Task: estimate the rev-vdW-DF2 result for an ordered monolayer of the amine C8H19N (R-NH2 → RNH2*, R = octyl) on bare β-Mo2N-type tetragonal W2N(001) (3.64 × 10¹⁴ molecules/cm², 2 per cell) (remark: not checked against measurements).
Answer: surface work function prior to functionalisation 4.23 eV

Q: What does rev-vdW-DF2 give for an ordered monolayer of the phosphonic acid C11H26NO3P (R-PO(OH)2 → RPO3H* + ½ H2, R = 11-aminoundecyl) on clean iridium (111) surface (4.49 × 10¹⁴ molecules/cm², 2 per cell) (remark: not checked against measurements)?
A: The surface work function prior to functionalisation is 5.78 eV.